InRhCa (space group Pnma), r2SCAN-relaxed structure, b < a < c / DFT-HSE06 / average Fermi velocity 6.95 ×10⁵ m/s
non-crystalline In–Ga–Zn oxide with [In]:[Ga]:[Zn] = 1:4:1, H atom (neighbours Ga at 1.74 Å (which has 4 O), Ga at 1.81 Å (4 O); nearest O at 2.44 and 2.44 Å) at an O vacancy holding one H (charge 0; as H on metal; the missing O was bonded to 3 Ga; nearest metals Ga at 1.8 Å, Ga at 2.0 Å, Ga at 2.3 Å, In at 2.9 Å and Zn at 3.1 Å) / HSE06 on r²SCAN geometries (remark: not checked against measurements; a learned potential made the glass; the structure isn't a minimum in HSE06; this form is never the stable one in HSE06) / ¹H a_iso 9.9 MHz / principal ¹H hyperfine coupling constant of least magnitude 8.1 MHz / intermediate-magnitude principal value of the ¹H hyperfine tensor 8.9 MHz / largest-magnitude eigenvalue of the ¹H hyperfine matrix 12.9 MHz
Mn_Al at the metastable Σ5 (310)[001] STGB in θ-CuAl2, one impurity atom per 0.91 nm² / RPBE (remark: not checked against measurements) / free-surface minus interface segregation energy per solute atom (Rice-Wang, negative = embrittling), with the most stable site on either fracture surface 0.26 eV
the aqueous cleavage of the Si-Si bond of SiH(OH)-SiH2 in the ring SiH(OH)(SiH2)3 (a cluster model of amorphous silicon) by HF2⁻, 3 further explicit waters, etchant at 1 mol/L, associative path / ωB97M-V/C-PCM//B3LYP-D4 (remark: this method missed its lab check; the change with temperature is unreliable) / decadic logarithm of the Eyring–Polanyi rate per bond in s⁻¹ at 80 °C with etchant at 1 mol dm⁻³ 4.4
a shorted capacitor of polar (Pca21) Hf0.5Zr0.5O2 (001) between W(110) electrodes, 8 cation planes thick, ordered alloy, bcc W strained to fit the film, abrupt single-domain model, polarization counted from cubic fluorite, with Nb in place of all the outermost cations and 1/2 O added for each outermost cation at its top interface, polarized away from the top interface, planes counted from the interface that the polarization points away from / r²SCAN+rVV10 (remark: not checked against measurements) / plane-resolved DOS at E = EF in cation plane no. 7 0.0082 per eV per cation / plane-resolved DOS at E = EF in cation plane no. 8 0.21 per eV per cation
the reaction HCl* + O* → OH* + Cl* on Si-terminated TaSi2(10-12) / harmonic transition-state theory on RPBE//rev-vdW-DF2 (remark: the surface itself rearranges) / 200 °C forward rate constant per site at unit coverages, log10(k/s⁻¹) 7.0 / 300 °C forward rate constant per site at unit coverages, log10(k/s⁻¹) 7.7 / 400 °C forward rate constant per site at unit coverages, log10(k/s⁻¹) 8.2 / 300 °C reverse rate constant per site at unit coverages, log10(k/s⁻¹) 5.0
CH3CNCH2 adsorbed on the Al/Ir-terminated IrAl(110) surface / optB88-vdW//rev-vdW-DF2 (remark: the same calculation in rev-vdW-DF2 missed its lab check) / formation energy w.r.t. CH4(g) + NH3(g) + H2(g) 3.08 eV
gas-phase reaction MoCl5 + HOSiH2OSiH2OH → Mo(OSiH2OSiH2OH)Cl4 + HCl, second reactant: a molecular model of a pair of neighbouring silanols; surface modeled: silica / transition-state theory with Eckart tunneling on PW6B95-D3(BJ)//ωB97X-D3(BJ) (remark: not checked against measurements; a proton relay through the neighboring OH wasn't searched, and can be far lower) / log10(k∞/cm³ molecule⁻¹ s⁻¹) at 100 °C -16.0 / log10(k∞/cm³ molecule⁻¹ s⁻¹) at 200 °C -16.1 / log10(k∞/cm³ molecule⁻¹ s⁻¹) at 300 °C -16.1 / log10(k∞/cm³ molecule⁻¹ s⁻¹) at 400 °C -16.1
ZnF2 (bulk) (space group P42/mnm), etch reaction ZnF2(s) + 2 HCl(g) → ZnCl2(g) + 2 HF(g) / RPBE//r²SCAN+rVV10 (remark: only r2SCAN+rVV10 has a lab check's verdict) / net reaction energy per atom removed 0.05 eV
2H-tungsten diselenide, Ce replacing W / DD-RSH-CAM (remark: not checked against measurements) / maximum stable charge state, q_max 0.00 e / lowest value of q among the stable charge states -2 e
bare Cu(111) versus methylated amorphous SiO2 (SiOCH model) with 2.8 Si-CH3 per nm² and 1.4 OH per nm², initial uptake of tris(dimethylamino)silane with no inhibitor, partial pressure of the precursor: 10 Pa / transition-state theory on optB88-vdW//r²SCAN+rVV10 (no better than guessing on published processes) (remark: r2SCAN+rVV10 missed its lab check on sticking probabilities; first steps on ideal surfaces, not a film's selectivity; one patch of a glass that a learned potential made; the slab may have a lower form; this approach missed its lab check on selectivity; uptake on Cu(111) may be too high; uptake on SiOCH may be too high) / lg of the substrate-to-substrate uptake rate ratio, Cu(111) divided by SiOCH, T = 150 °C 1.8 / lg of the substrate-to-substrate uptake rate ratio, Cu(111) divided by SiOCH, T = 250 °C 2.4 / lg of the substrate-to-substrate uptake rate ratio, Cu(111) divided by SiOCH, T = 350 °C 2.2
hydroxylated (0001) surface of wurtzite ZnO with 5.6 bridging OH groups per nm², surface Zn atom (bonded to 4 O; 1.3 Å below the adsorbate-free surface's top heavy atom; one of 2 alike) beside intact adsorbed EtOH, coverage 0.92 × 10¹⁴ cm⁻² / r²SCAN+rVV10 (remark: the slab has an unscreened polarization field; at best metastable, as a reacted form is lower; a bond of the surface opens) / shortest Zn–O bond 1.97 angstrom / longest Zn–O bond 2.04 angstrom
Cu_n cluster (n = 6) on Si(100)-(2×1) precovered with one NH2 + H pair per dimer, all NH2 on a single side of the dimer row, lowest-energy structure lying parallel to the surface / r²SCAN+rVV10 (remark: an atom lies within the surface; the flat form isn't level) / shortest Cu-Cu internuclear distance in the cluster 2.30 angstrom / shortest interatomic distance to H in the surface 1.74 angstrom / total Bader charge of the cluster 0.11 e / μ_spin(cluster), Hirshfeld 0.0 Bohr magnetons / metal–support adhesion energy of the whole cluster, with the free cluster held in its adsorbed shape (positive if bound) 7.68 eV
polar orthorhombic Hf0.5Zr0.5O2 (space group 29) with cation-site Mg at 3.12% and compensating O vacancies on 1.56% of the O sublattice, biaxially strained (+2%) (111) film, single Zr16Hf15MgO63 SQS, coherent polarization reversal through the tetragonal structure / r²SCAN+rVV10 / volume per cation site at the transition state 33.99 Å3 / calculated energy band gap (at the transition state) 4.45 eV
wurtzite ZnO(0001) film sandwiched between Si-terminated NiSi2(111) electrodes under short-circuit conditions, 8 cation planes thick, fluorite-type NiSi2 strained to fit the film, abrupt single-domain model, planes counted from the interface that the polarization points away from / r²SCAN+rVV10 (remark: not checked against measurements) / Bader charge averaged over the cations in cation plane 1 1.25 e / Bader charge averaged over the cations in cation plane 2 1.27 e / Bader charge averaged over the cations in cation plane 3 1.26 e / Bader charge averaged over the cations in cation plane 4 1.26 e / Bader charge averaged over the cations in cation plane 5 1.27 e / Bader charge averaged over the cations in cation plane 6 1.27 e
Si–N bond cleavage by HF together with H3O⁺ in the silicon nitride cluster model Si(NH2)(OH)2-N(SiH3)2 in aqueous solution, associative reaction path, 1 M etchant as a preformed complex, 3 added explicit waters / ωB97M-V/SMD//B3LYP-D4 (remark: this method missed its lab check; probably overstates the barrier, as another protonated group would leave first; ωB97M-V's Si-N barriers are far below those from measured etch rates) / Gibbs free energy of activation ΔG‡ at 25 °C for the greatest climb from the reactants or any previously reached minimum 25.7 kJ mol⁻¹ / base-10 logarithm of the per-bond Eyring rate in s⁻¹ at 25 °C and a pre-associated etchant concentration of 1 mol L⁻¹ 8.3